[DFT-PBE] Ni5B [I4/mmm]: crystal density = 8.032 g/cm³, mean nearest-neighbour distance = 2.078 Å, cell parameter a = 2.811 Å, length of lattice vector c = 15.93 Å, mean first-shell distance at the Ni site = 2.298 Å
[DFT-PBE] InCuS2 [Pmn21]: crystal density = 4.576 g/cm³, mean nearest-neighbour distance = 2.365 Å, cell parameter a = 3.982 Å, lattice constant b = 7.947 Å, length of lattice vector c = 5.561 Å, ⟨d⟩ from the In site to its 4 NNs = 2.540 Å; vs measured: InCuS2 (chalcopyrite, I-42d): density 4.75 g/cm³
[DFT-PBE] Sb [Pm-3m] (remark: doubtful): crystal density = 6.715 g/cm³, mean nearest-neighbour distance = 3.111 Å, ⟨d⟩ from the Sb site to its 6 NNs = 3.111 Å; vs measured: Sb (A7, R-3m): density 6.62 g/cm³
[rev-vdW-DF2] MgSnS2 [P4mm]: crystal density = 3.519 g/cm³, mean nearest-neighbour distance = 2.552 Å, cell parameter a = 4.908 Å, length of lattice vector c = 4.058 Å, ⟨d⟩ from the S site to its 4 NNs = 2.634 Å
[DFT-PBEsol] ZrHfMg2O6 [P4/mmm]: crystal density = 5.141 g/cm³, mean nearest-neighbour distance = 2.194 Å, cell parameter a = 4.059 Å, length of lattice vector c = 8.121 Å, ⟨d⟩ from the Mg site to its 12 NNs = 2.871 Å
[DFT-PBE] TiBaO3 [R-3]: crystal density = 5.202 g/cm³, mean nearest-neighbour distance = 2.059 Å, cell parameter a = 5.497 Å, length of lattice vector c = 17.06 Å, ⟨d⟩ from the Ba site to its 6 NNs = 2.740 Å; vs measured: TiBaO3 (tetragonal, P4mm): density 5.9988 g/cm³ (single crystal, 298 K)
[DFT-PBEsol] Pb2NbTiO6 [P4mm]: crystal density = 8.557 g/cm³, mean nearest-neighbour distance = 2.139 Å, cell parameter a = 5.623 Å, length of lattice vector c = 3.996 Å, ⟨d⟩ from the Nb site to its 6 NNs = 1.997 Å
[DFT-PBE] In3Sb2As [C222]: crystal density = 5.376 g/cm³, mean nearest-neighbour distance = 2.765 Å, cell parameter a = 6.488 Å, lattice constant b = 19.43 Å, length of lattice vector c = 6.498 Å
[DFT-r2SCAN] Mg2NF [P-3m1]: crystal density = 2.918 g/cm³, mean nearest-neighbour distance = 2.183 Å, cell parameter a = 3.116 Å, length of lattice vector c = 5.523 Å, ⟨d⟩ from the Mg site to its 6 NNs = 2.283 Å; vs measured: Mg2NF (tetragonal, I41/amd): density 3.07 g/cm³ (X-ray density, powder X-ray diffraction)
[DFT-PBE] ordered Hg0.5Zn0.5Se [P3m1]: crystal density = 6.497 g/cm³, mean nearest-neighbour distance = 2.549 Å, cell parameter a = 4.227 Å, length of lattice vector c = 7.001 Å, ⟨d⟩ from the Se site to its 4 NNs = 2.605 Å
[DFT-PBE] LiAg2 [Fd-3m], +1% biaxial strain in the (001) plane: crystal density = 6.171 g/cm³, mean nearest-neighbour distance = 2.908 Å, minimum first-shell coordination distance d_min of Li = 3.210 Å, longest Li–neighbour distance in the first coordination sphere = 3.389 Å, out-of-plane strain normal to (001) = -1.225 %
[DFT-PBE] CoSi2 [P-3m1]: crystal density = 5.150 g/cm³, mean nearest-neighbour distance = 2.338 Å, cell parameter a = 2.816 Å, length of lattice vector c = 5.404 Å, ⟨d⟩ from the Si site to its 3 NNs = 2.338 Å; vs measured: CoSi2 (cubic, Fm-3m): density 4.95 g/cm³
[DFT-PBE] TiZrBa2O6 [Fm-3m]: crystal density = 6.038 g/cm³, mean nearest-neighbour distance = 2.200 Å, cell parameter a = 8.246 Å, minimum distance from Ti to any other atom = 2.008 Å
[DFT-PBEsol] Cr4N [P-43m]: crystal density = 6.676 g/cm³, mean nearest-neighbour distance = 1.777 Å, cell parameter a = 3.808 Å, mean first-shell distance at the Cr site = 1.777 Å
[DFT-PBEsol] simple cubic Bi [Pm-3m]: crystal density = 10.36 g/cm³, mean nearest-neighbour distance = 3.224 Å, cell parameter a = 3.224 Å, ⟨d⟩ from the Bi site to its 6 NNs = 3.224 Å; vs measured: Bi (α, R-3m): density 9790 kg/m³ (293 K)
[DFT-r2SCAN] K2TaCl6 [Fm-3m], +3% uniaxial strain along [110]: crystal density = 3.219 g/cm³, mean nearest-neighbour distance = 2.642 Å, minimum first-shell coordination distance d_min of K = 3.480 Å, longest K–neighbour distance in the first coordination sphere = 3.594 Å, mean transverse normal strain = -0.840 %; vs measured: unstrained K2TaCl6 (phase not stated): density 3.017 g/cm³
[DFT-r2SCAN] SnHf2O6 [Immm]: crystal density = 9.822 g/cm³, mean nearest-neighbour distance = 2.176 Å, cell parameter a = 3.539 Å, lattice constant b = 5.052 Å, length of lattice vector c = 10.81 Å, ⟨d⟩ from the Sn site to its 8 NNs = 2.190 Å
[DFT-PBE] Mg3S2Se [P3m1]: crystal density = 2.456 g/cm³, mean nearest-neighbour distance = 2.491 Å, cell parameter a = 4.102 Å, length of lattice vector c = 20.04 Å, ⟨d⟩ from the Mg site to its 4 NNs = 2.511 Å
[DFT-PBEsol] HfSiC2 [P63mc]: crystal density = 7.373 g/cm³, mean nearest-neighbour distance = 1.956 Å, cell parameter a = 3.309 Å, length of lattice vector c = 21.91 Å, ⟨d⟩ from the Hf site to its 4 NNs = 2.118 Å
[DFT-PBE] MoTiHf2Si4 [Pmm2]: crystal density = 7.794 g/cm³, mean nearest-neighbour distance = 2.648 Å, cell parameter a = 3.564 Å, lattice constant b = 7.734 Å, length of lattice vector c = 4.740 Å, ⟨d⟩ from the Mo site to its 10 NNs = 2.770 Å
[DFT-PBEsol] WVO5 [Amm2]: crystal density = 6.013 g/cm³, mean nearest-neighbour distance = 1.867 Å, cell parameter a = 3.722 Å, lattice constant b = 3.749 Å, length of lattice vector c = 12.46 Å, ⟨d⟩ from the V site to its 6 NNs = 1.934 Å
[DFT-PBE] AuGaSSe [I212121]: crystal density = 6.585 g/cm³, mean nearest-neighbour distance = 2.425 Å, cell parameter a = 5.773 Å, lattice constant b = 5.886 Å, length of lattice vector c = 11.21 Å, ⟨d⟩ from the Au site to its 4 NNs = 2.586 Å
[DFT-PBEsol] Ta4CN [P31m]: crystal density = 15.55 g/cm³, mean nearest-neighbour distance = 2.153 Å, cell parameter a = 5.318 Å, length of lattice vector c = 9.809 Å
[DFT-PBE] GeSi2C3 [P3m1]: crystal density = 4.095 g/cm³, mean nearest-neighbour distance = 1.910 Å, cell parameter a = 3.158 Å, length of lattice vector c = 7.739 Å, ⟨d⟩ from the Ge site to its 4 NNs = 1.970 Å
[DFT-PBEsol] ZnSe [Fm-3m]: crystal density = 6.555 g/cm³, mean nearest-neighbour distance = 2.634 Å, cell parameter a = 5.269 Å, ⟨d⟩ from the Zn site to its 6 NNs = 2.634 Å; vs measured: ZnSe (F-43m): density 5.27 g/cm³ (Irtran 4)
[DFT-r2SCAN] PbGe15 [P3m1]: crystal density = 5.639 g/cm³, mean nearest-neighbour distance = 2.480 Å, cell parameter a = 4.049 Å, length of lattice vector c = 26.90 Å, ⟨d⟩ from the Pb site to its 4 NNs = 2.649 Å
[DFT-PBE] ordered ZnS0.5Se0.5 [P-4m2]: crystal density = 4.595 g/cm³, mean nearest-neighbour distance = 2.400 Å, cell parameter a = 3.955 Å, length of lattice vector c = 5.586 Å, ⟨d⟩ from the Zn site to its 4 NNs = 2.422 Å
[PBE+D3(BJ)] GaBi [P4/nmm]: crystal density = 8.927 g/cm³, mean nearest-neighbour distance = 2.948 Å, cell parameter a = 4.671 Å, length of lattice vector c = 4.753 Å, ⟨d⟩ from the Ga site to its 8 NNs = 3.126 Å
[DFT-PBEsol] ordered Hf0.25Zr0.75Si2 [Amm2]: crystal density = 5.770 g/cm³, mean nearest-neighbour distance = 2.565 Å, cell parameter a = 7.313 Å, lattice constant b = 3.673 Å, length of lattice vector c = 14.50 Å, ⟨d⟩ from the Zr site to its 10 NNs = 2.786 Å
[DFT-PBE] layered hexagonal AlN: crystal density = 3.420 g/cm³, mean nearest-neighbour distance = 1.915 Å, cell parameter a = 3.317 Å, length of lattice vector c = 4.178 Å, minimum distance from Al to any other atom = 1.915 Å; vs measured: AlN (P63mc): density 3.3 g/cm³ (ceramic, 99% purity)
[DFT-PBE] Ga2Tl2P2SbAs [Pmm2]: crystal density = 6.080 g/cm³, mean nearest-neighbour distance = 2.541 Å, cell parameter a = 4.196 Å, lattice constant b = 4.285 Å, length of lattice vector c = 12.26 Å, ⟨d⟩ from the Tl site to its 4 NNs = 2.716 Å
[DFT-PBEsol] perovskite KCoF3 [Pm-3m]: crystal density = 3.920 g/cm³, mean nearest-neighbour distance = 2.184 Å, cell parameter a = 4.035 Å, ⟨d⟩ from the Co site to its 6 NNs = 2.017 Å; vs measured: density 3.82 g/cm³ (perovskite), a = 4.08 Å (perovskite, cubic perovskite cell)